compound	system	functional	remark	reaction enthalpy for bond cleavage at 298 K [kJ mol⁻¹]
the gas-phase reaction ZrCl3(dmp) → ZrCl3 + dmp	dmp: 3-dimethylaminopropyl	CCSD(T)//PBE0-D3(BJ)	not checked against measurements	375.9
the gas-phase reaction SiMe3Br → SiMe3 + Br	-	ωB97M(2)//PBE0-D3(BJ)	-	425.1